We ran DFT-PBEsol on Sr2MgTe3 (P-3m1) and found that its elastic-constant Debye temperature T_D is 216.5 K.

When CoPt6Pd5 (Cmmm) is calculated with PET-OMat-S (machine-learned potential), the VRH shear modulus G is 57.70 GPa, the Hill-averaged Young's modulus is 158.1 GPa, the Voigt-Reuss-Hill Poisson ratio ν_VRH is 0.370, the polycrystalline P-wave velocity is 4.162 km/s, the transverse wave speed c_T in a polycrystalline solid is 1.891 km/s and the elastic-constant Debye temperature T_D is 256.8 K.